First-principles data

Crystal  System  Method  Remark  Result
H/Si(110) with one H atop every surface Si atom  recoil ejection of H from the surface, PKA: outermost H with 1 H–Si bond to the surface, direction: outward normal, cell: 1.25 nm², temperature: 0 K  r2SCAN molecular dynamics  this method missed its lab check on differences between elements' cohesive energies; from the kinematics of one elastic head-on hit from behind, so not a sputtering threshold  He ion energy at which the maximum energy transfer equals the threshold recoil energy 5.74 eV; Ne ion energy at which the maximum energy transfer equals the threshold recoil energy 20.3 eV; Ar ion energy at which the maximum energy transfer equals the threshold recoil energy 38.4 eV; Kr ion energy at which the maximum energy transfer equals the threshold recoil energy 78.5 eV; Xe ion energy at which the maximum energy transfer equals the threshold recoil energy 122 eV; threshold electron energy for knock-on ejection 1.69 keV
amorphous oxide with a metal composition of In:Ga:Zn = 4:2:3  Ga atom (bonded to 4 O; 3.26 Å from the defect) at an O vacancy (charge +2; the missing O was bonded to 2 In, 1 Ga and 1 Zn; nearest metals Zn at 2.0 Å, In at 2.2 Å, Ga at 2.3 Å, In at 2.6 Å and Zn at 3.1 Å)  HSE06 on r2SCAN geometries  such values missed their lab check; a learned potential made the glass  nuclear quadrupole coupling constant C_Q of ⁷¹Ga 21.3 MHz
CH₂F₂ on Ru(0001)-(1×1)-H with H in fcc hollow sites  associative (non-dissociative) adsorption at 0.99 nm⁻²  r2SCAN+rVV10  -  smallest interatomic distance between non-bonded adsorbate H and surface Ru atoms 3.17 Å; largest Δd(C-F) on adsorption 0.003 Å; largest Δd(C-H) on adsorption 0.002 Å
sapphire (Al₂O₃)  iron on the aluminum site, total magnetic moment 4 μB for q = +1 and 5 μB for q = 0, metastable configuration at q = +1  HISS  such values missed their lab check  vertical emission energy for radiative electron capture at charge state +1 6.83 eV; vertical photoionization energy for hole emission from charge state +1 2.62 eV
α-cristobalite SiO₂(101) slab with single (Q3) silanols at a coverage of 4.9 nm⁻²  Si atom (in C6H14NSi; bonded to N and 2 C, and to O of the surface) of the adsorbed product of the step O-H* + SiMe3(NC4H8) → O-SiMe2(NC4H8)* + CH4, 0.61 nm⁻² coverage  PBEsol ΔSCF on r2SCAN+rVV10 geometries  not checked against measurements; the product may have lower forms  core-level Si 2p3/2 binding-energy shift (relative to Si bonded to N and 3 C in gaseous SiMe3(NC4H8)) 1.20 eV
dissociative attachment of a free electron to SiH₂(SH) (gas phase, products SiH(SH)⁻ and H)  -  r2SCAN-D4//ωB97X-D3(BJ)  not checked against measurements  thermochemical onset at 0 K 1.48 eV
bare Cu(111)  reaction Hf(NEtMe)4 → C12H31HfN4* + H* (by C-H scission; Hf(NEtMe)4 = tetrakis(ethylmethylamido)hafnium) at a full inhibitor layer of ethanol (bound by EtOH → C2H5O* + ½ H2; 4.7 per nm²), less one molecule per cell,, 1.48 nm² cell, gas at 10 Pa  transition-state theory on r2SCAN+rVV10  not checked against measurements; a product has no bond to the surface, and might desorb; assumes that the H is carried off; with estimated vibrations  log₁₀ of the net reaction rate per surface site (s⁻¹) at 150 °C, side reactions ignored -6.2; log₁₀ of the net reaction rate per surface site (s⁻¹) at 250 °C, side reactions ignored -5.9; log₁₀ of the net reaction rate per surface site (s⁻¹) at 350 °C, side reactions ignored -5.6
SiMe3(OMe) adsorbed on β-Si3N4(0001) with 6.0 F and 6.0 NH per nm²  associative (non-dissociative) adsorption at 0.67 nm⁻²  RPA+rSE@PBEsol//r2SCAN+rVV10  not checked against measurements  binding energy to the surface (negative if bound) -0.46 eV